First-principles data

formula; space group; system; functional; result
AgMgF3; R-3c; -; r²SCAN+rVV10; V/N 11.7 Å³/atom
Y2Cr2O7; Fd-3m; -; r2SCAN meta-GGA; E_form -2.97 eV/atom
ZnSnP₄O₁₂; P2₁/c, no. 14; without spin polarization; r2SCAN meta-GGA; E_form -2.12 eV/atom
hafnium titanium carbide HfTiC₂; R3̄m, no. 166; -; r2SCAN meta-GGA; E_form -0.99 eV/atom
copper tantalum niobium telluride Cu₆TaNbTe₈; P4̄m2, no. 115; -; r²SCAN+rVV10; "mass density 6.77 g/cc; decomposition energy ΔEd (compound minus competing phases) 0 meV/atom; cohesive energy Ec 4.06 eV/atom"
Mn₅Co intermetallic; Cmmm, no. 65; -; r2SCAN meta-GGA; average formation energy E_f for a vacancy set 1.01 eV
Mg₂TiSn(SO₄)₆; R3, no. 146; -; r²SCANh; "computed minimum direct band gap 3.98 eV; computed Eg^SOC 3.92 eV; mass density 2.91 g/cc; decomposition energy ΔEd (compound minus competing phases) 3 meV/atom"
Er₂CoGa₃ intermetallic; P6₃/mmc, no. 194; -; r2SCAN meta-GGA; bulk modulus B0 89 GPa
orthorhombic MnAl₆; -; -; r2SCAN meta-GGA; bulk modulus B0 91 GPa
MoGa₂ intermetallic; Fddd, no. 70; (301)-oriented surface; r2SCAN meta-GGA; surface formation energy 1.58 J m⁻²
yttrium zirconium nitride YZr₂N₃; Immm, no. 71; -; r2SCAN meta-GGA; "shear modulus of elasticity 158 GPa; Young's modulus of elasticity 386 GPa"
strontium gallium arsenide SrGa₂As₂; P2/m, no. 10; -; r²SCAN+rVV10; bulk modulus B0 59 GPa